Calculations on CaYPdPt (Amm2) with r²SCAN yield a bulk resistivity times mean free path along the axis where the product is largest of 25.0 ×10⁻¹⁶ Ω m².
Calculations on Tl2NbOCl5 (I4mm) with HSE06 yield a calculated smallest valence-to-conduction band separation at the same k-point of 3.17 eV, a calculated fundamental gap including spin–orbit effects of 2.97 eV and a calculated direct band gap with SOC of 3.14 eV.
Calculations on Pd4Au3Sn2 (C2/m) with r²SCAN yield a density of states at the Fermi level with spin-orbit coupling of 0.30 per eV per atom.
With r²SCAN, we obtain for Rb3TlAc2O6 (C2/m) an E_above_hull of 48 meV per atom, a cohesive energy per atom of 4.53 eV/atom, a crystal density of 7.05 g/cm^3 and an energy of formation including the spin-orbit interaction of -2.149 eV/atom.